Ge₂LaRu₂ (I4/mmm) by PBEsol => mean density of states in a window of roughly ±0.2 eV centred on E_F 0.462 states/eV per atom
Au₂In (I4/mmm) by r2SCAN (remark: doubtful) => ρ 14.51 g cm⁻³
Li₃P (P6/mmm) by PET-OMAD-S+D3(BJ) (machine-learned potential) => VRH shear modulus G 16.21 GPa, Hill-averaged Young's modulus 41.65 GPa, elastic constant C11 89.62 GPa, elastic constant C12 12.86 GPa, elastic constant C13 -2.63 GPa, elastic constant C33 96.30 GPa
AsBInSb (R3m) by PBE => mean density of states in a window of roughly ±0.2 eV centred on E_F 0.353 states/eV per atom, Fermi velocity averaged over the Fermi surface 8.657 10⁵ m/s
Fe2GaO4 (Imma), +2.4% biaxial strain in the (001) plane, other dimensions held by PBE (remark: doubtful) => mean density of states in a window of roughly ±0.4 eV centred on E_F 0.542 states/eV per atom, spin polarisation of the electronic states near the Fermi level -0.62 %
Ba₄Hf₅O₁₅Pb (P4/mmm) by PBE => CBM effective mass 1.05 m_e
Ba₂O₆TiZr (P4/mmm), under biaxial strain of -4.5% in the (001) plane by PBE0 => calculated lowest direct bandgap 4.236 eV
AlBiGaSb (P3m1), under biaxial strain of -1.5% in the (0001) plane by WC => E(ε) − E(0) 4.963 meV atom⁻¹, mean in-plane stress (negative in compression) -1.715 GPa